* ZrSnSi2O8 [I-4], 1 + 1 superlattice: HSE06+BSE binding energy Eb of the lowest-energy direct exciton 0.626 eV, lowest dipole-allowed exciton energy 4.191 eV, absorption edge at α = 10 μm⁻¹ 4.098 eV, reflectance (589 nm) 11.99 %, index of refraction n for 589 nm light 2.059
* ScHBr2 [P63/mmc]: HSE06+BSE binding energy Eb of the lowest-energy direct exciton 0.518 eV, lowest dipole-allowed exciton energy 3.208 eV, n_BSE(589 nm) 2.567
* ordered Si0.5Ge0.5O2 [I-4, no. 82], 1/1 superlattice: G0W0+BSE binding energy Eb of the lowest-energy direct exciton 1.500 eV, n_BSE(589 nm) 1.569
* BaMgPH [P3m1, no. 156]: HSE06+BSE binding energy Eb of the lowest-energy direct exciton 0.241 eV, lowest dipole-allowed exciton energy 2.972 eV, n_BSE(589 nm) 3.179
* tetragonal BaTiO3 [P4mm]: HSE06+BSE binding energy Eb of the lowest-energy direct exciton 0.414 eV, lowest dipole-allowed exciton energy 3.420 eV, absorption edge at α = 10 μm⁻¹ 3.293 eV, reflectance (589 nm) 18.02 %, index of refraction n for 589 nm light 2.475 [expt.: refractive index = 2.365 (at 546 nm)]
* LiCaCl3 [R3c, no. 161]: HSE06+BSE binding energy Eb of the lowest-energy direct exciton 1.022 eV, lowest dipole-allowed exciton energy 6.202 eV, n_BSE(589 nm) 1.826
* α-cristobalite germania: HSE06+BSE binding energy Eb of the lowest-energy direct exciton 1.037 eV, n_BSE(589 nm) 1.765 [expt.: GeO2 (amorphous): refractive index = 1.607 (at 589 nm)]
* ZrTiGe2O8 [P2/c], 2 + 2 superlattice: G0W0+BSE binding energy Eb of the lowest-energy direct exciton 0.843 eV, n_BSE(589 nm) 2.245
* GaNbO4 (gallium niobate) [P2/c, no. 13]: HSE06+BSE binding energy Eb of the lowest-energy direct exciton 0.501 eV, n_BSE(589 nm) 2.352
* scheelite zirconium germanate: HSE06+BSE binding energy Eb of the lowest-energy direct exciton 0.478 eV, lowest dipole-allowed exciton energy 5.415 eV, absorption edge at α = 10 μm⁻¹ 5.306 eV, reflectance (589 nm) 13.96 %, index of refraction n for 589 nm light 2.193
* LaTaO4 [P2/c]: HSE06+BSE (remark: doubtful) binding energy Eb of the lowest-energy direct exciton 1.102 eV, lowest dipole-allowed exciton energy 5.084 eV, n_BSE(589 nm) 2.123
* GeS2 (germanium disulfide) [I-42d, no. 122]: G0W0+BSE binding energy Eb of the lowest-energy direct exciton 0.569 eV, lowest dipole-allowed exciton energy 3.881 eV, n_BSE(589 nm) 2.451 [expt.: GeS2 (amorphous): refractive index = 2.1635 (at 532 nm)]
* tetragonal LaVO4 [I41/amd]: HSE06+BSE (remark: doubtful) binding energy Eb of the lowest-energy direct exciton 1.072 eV, lowest dipole-allowed exciton energy 3.954 eV, n_BSE(589 nm) 2.113
* LaKF4 [P4/mmm, no. 123]: HSE06+BSE (remark: doubtful) binding energy Eb of the lowest-energy direct exciton 2.362 eV, lowest dipole-allowed exciton energy 7.093 eV, absorption edge at α = 10 μm⁻¹ 6.949 eV, reflectance (589 nm) 5.055 %, index of refraction n for 589 nm light 1.580
* CaMgPN3 [Cm, no. 8], 2/2 superlattice: HSE06+BSE binding energy Eb of the lowest-energy direct exciton 0.693 eV, reflectance (589 nm) 13.61 %, index of refraction n for 589 nm light 2.169
* Y2CuAgO4 [P-6m2, no. 187], 1/1 superlattice: HSE06+BSE (remark: doubtful: the reference from which the result counts may be unsound) binding energy Eb of the lowest-energy direct exciton 0.723 eV
* LuScH2Br4 [P-3m1, no. 164], 2/2 superlattice: HSE06+BSE (remark: doubtful) binding energy Eb of the lowest-energy direct exciton 0.608 eV, lowest dipole-allowed exciton energy 3.130 eV, n_BSE(589 nm) 2.387
* 2H-YCuO2: HSE06+BSE binding energy Eb of the lowest-energy direct exciton 1.075 eV, lowest dipole-allowed exciton energy 3.481 eV, n_BSE(589 nm) 2.348
* NiO2, sheet: HSE06+BSE binding energy Eb of the lowest-energy direct exciton 1.230 eV, lowest dipole-allowed exciton energy 2.503 eV
* Ba2CPNI2 [Cm, no. 8]: evGW0+BSE binding energy Eb of the lowest-energy direct exciton 1.162 eV, lowest dipole-allowed exciton energy 3.998 eV, reflectance (589 nm) 12.82 %, index of refraction n for 589 nm light 2.115
* GdVO4 [I41/amd]: HSE06+BSE (remark: doubtful) binding energy Eb of the lowest-energy direct exciton 1.347 eV, n_BSE(589 nm) 2.147
* orthorhombic indium vanadate: HSE06+BSE binding energy Eb of the lowest-energy direct exciton 1.049 eV, lowest dipole-allowed exciton energy 3.745 eV, n_BSE(589 nm) 2.104
* RbGaS2 [Ama2]: HSE06+BSE binding energy Eb of the lowest-energy direct exciton 0.940 eV, n_BSE(589 nm) 2.067
* LaCmBr3Cl3 [P-6, no. 174], 1/1 superlattice: HSE06+BSE (remark: doubtful) binding energy Eb of the lowest-energy direct exciton 0.965 eV, lowest dipole-allowed exciton energy 4.254 eV, n_BSE(589 nm) 2.059
* NaLiTa2O6 [R3], 2 + 2 superlattice: G0W0+BSE binding energy Eb of the lowest-energy direct exciton 0.571 eV, n_BSE(589 nm) 2.268
* VSnO4 [Cmmm], 1 + 1 superlattice: HSE06+BSE binding energy Eb of the lowest-energy direct exciton 1.738 eV, lowest dipole-allowed exciton energy 2.397 eV
* Ba2CPNBr2 [Cm, no. 8]: evGW0+BSE binding energy Eb of the lowest-energy direct exciton 1.423 eV, lowest dipole-allowed exciton energy 3.683 eV, absorption edge at α = 10 μm⁻¹ 4.094 eV, reflectance (589 nm) 11.58 %, index of refraction n for 589 nm light 2.031
* VSe2H, two-dimensional crystal: HSE06+BSE binding energy Eb of the lowest-energy direct exciton 0.556 eV, lowest dipole-allowed exciton energy 2.063 eV